| Compound | Symmetry | Method | Result |
|---|---|---|---|
| AlFe₃O₆ | R-3, no. 148 | r²SCAN | atomic volume 9.7 Å³ per atom |
| Al₂BiSbO₆ | P6₃, no. 173 | r²SCAN+rVV10 | bulk elastic modulus 50 GPa |